Simulation summary

r²SCAN+rVV10 predicts that CsScTe2 (P-3m1) has a formation energy of -1.47 eV/atom.
r²SCAN gives Y2Pd2O5 (P42/m) a formation energy of -2.41 eV/atom.
HSEsol predicts that Cd1 Mg3 Te4 (P-4m2, #115) has a formation energy of -0.90 eV/atom.
r²SCAN+rVV10 predicts that Al1 In2 N3 (Cmc21, #36) has a formation energy of -0.65 eV/atom.
r²SCAN predicts that C4 Hf1 Zr3 (Pm-3m, #221) has a formation energy of -1.02 eV/atom.
r²SCAN gives Al7 O12 Sc1 (R3, #146) a formation energy of -3.34 eV/atom.
As measured, CuGa2O4 (Fd-3m) has a formation enthalpy of -1228 kJ/mol (298 K). HSE06 gives inverse spinel CuGa2O4 (Imma, #74) a formation energy of -1.59 eV/atom.
r²SCAN+U predicts that Li3 Mn2 O6 Ta1 (Fddd, #70) has a formation energy of -2.50 eV/atom.
r²SCAN gives Mn5 Si16 V3 (C2/m, #12) a formation energy of -0.28 eV/atom.
r²SCAN predicts that Be3 Ni1 (Immm, #71) has a formation energy of -0.29 eV/atom.
HSE06 predicts that Cd5 O1 S4 (I-4m2, #119) has a formation energy of -0.79 eV/atom.
HSE06 predicts that Bi1 Ge1 O6 Sb1 (P312, #149) has a formation energy of -1.47 eV/atom.